PET-OMat-S (machine-learned potential) run on TaTiSi4 (P2/c), 2 + 2 superlattice finished: bulk modulus = 159 GPa